DFT results

When orthorhombic NbO10Ta3 (Amm2) (-1.2% (001) biaxial strain) is calculated with DFT (PBEsol), the longest distance from O to its first shell of neighbours is 1.984 Å and the strain normal to the (001) plane is 0.832 %.
When Ge3HfO8 (Immm) (-1.5% uniaxial strain along [010]) is calculated with DFT (PBEsol), the longest distance from O to its first shell of neighbours is 2.038 Å and the mean transverse strain is 0.295 %.
We ran r2SCAN meta-GGA on Nb2O5 (P2/m) (-3% uniaxial strain along [010]) and found that its longest distance from O to its first shell of neighbours is 2.205 Å and its mean transverse strain is 0.633 %.
We ran DFT (PBE) on InAl3O6 (Cm) (-1% biaxial strain in the (001) plane) and found that its longest distance from O to its first shell of neighbours is 2.195 Å and its strain normal to the (001) plane is 0.570 %.
When Cu2InAlO4 (C2/m) (-1% biaxial strain in the (010) plane) is calculated with DFT (PBEsol), the longest distance from O to its first shell of neighbours is 2.165 Å and the strain normal to the (010) plane is 0.912 %.
When monoclinic Al2Ba3O8Ti (Cm) (+0.5% (001) biaxial strain) is calculated with DFT (PBEsol), the longest distance from O to its first shell of neighbours is 2.065 Å and the strain normal to the (001) plane is -0.527 %.
We ran DFT (PBE) on monoclinic Hf2OS3 (P2_1) (-2.4% (100) biaxial strain) and found that its longest distance from O to its first shell of neighbours is 2.111 Å and its strain normal to the (100) plane is 2.700 %.
When orthorhombic AgCu3O2 (Cmce) (+1% (001) biaxial strain) is calculated with r2SCAN meta-GGA, the longest distance from O to its first shell of neighbours is 1.826 Å and the strain normal to the (001) plane is -2.017 %.
When orthorhombic CaO6PbTi2 (Pmm2) (ε_[010] = -2.25%, uniaxial) is calculated with DFT (PBEsol), the longest distance from O to its first shell of neighbours is 1.974 Å and the mean transverse strain is 1.426 %.
When SiO2 (Imma) is calculated with DFT (PBE), the longest distance from O to its first shell of neighbours is 1.626 Å.
When monoclinic O2Zr (P2_1/c) (ε_[010] = +2%, uniaxial) is calculated with DFT (PBEsol), the longest distance from O to its first shell of neighbours is 2.262 Å and the mean transverse strain is -0.923 %.
We ran r2SCAN meta-GGA on TiWO5 (Pmn21) (-1.2% biaxial strain in the (001) plane) and found that its longest distance from O to its first shell of neighbours is 2.012 Å and its strain normal to the (001) plane is 0.989 %.
We ran DFT (PBEsol) on Rb2WO4 (C2/m) (+2.25% biaxial strain in the (001) plane) and found that its longest distance from O to its first shell of neighbours is 1.785 Å and its strain normal to the (001) plane is -1.054 %.
We ran DFT (PBEsol) on orthorhombic O4SiSn (C222_1) (-1% (001) biaxial strain) and found that its longest distance from O to its first shell of neighbours is 1.646 Å and its strain normal to the (001) plane is 0.350 %.
We ran DFT (PBEsol) on orthorhombic Li3O4P (Pnma) and found that its longest distance from O to its first shell of neighbours is 1.555 Å.
We ran DFT (PBEsol) on triclinic Ag2O7P2Pb (P-1) (ε_[100] = -1%, uniaxial) and found that its longest distance from O to its first shell of neighbours is 1.635 Å.
We ran r2SCAN meta-GGA on monoclinic LaLuO6Y2 (Pm) (ε_[010] = -1%, uniaxial) and found that its longest distance from O to its first shell of neighbours is 3.074 Å and its mean transverse strain is 0.491 %.
We ran r2SCAN meta-GGA on Zn2As2O7 (C2/m) (-1% biaxial strain in the (010) plane) and found that its longest distance from O to its first shell of neighbours is 1.714 Å and its strain normal to the (010) plane is 1.217 %.
When orthorhombic Ge2HfO8Ti (Pmm2) is calculated with PBE+D3(BJ), the longest distance from O to its first shell of neighbours is 2.249 Å.
When orthorhombic Ge3O8Sn (Immm) (ε_[010] = +2.4%, uniaxial) is calculated with DFT (PBEsol), the longest distance from O to its first shell of neighbours is 2.040 Å and the mean transverse strain is -0.282 %.
We ran DFT (PBE) on monoclinic LuO8ScTa2 (P2) (ε_[001] = +1.5%, uniaxial) and found that its longest distance from O to its first shell of neighbours is 2.292 Å and its mean transverse strain is -0.458 %.
We ran DFT (PBEsol) on orthorhombic Nb3O8Ta (C222) and found that its longest distance from O to its first shell of neighbours is 2.197 Å.
When orthorhombic HfNb3O8 (Immm) (+2.4% (010) biaxial strain) is calculated with r2SCAN meta-GGA, the longest distance from O to its first shell of neighbours is 2.205 Å and the strain normal to the (010) plane is -1.212 %.
When orthorhombic NbO5Ta (Pmc2_1) (+1.5% (010) biaxial strain) is calculated with r2SCAN meta-GGA, the longest distance from O to its first shell of neighbours is 1.931 Å.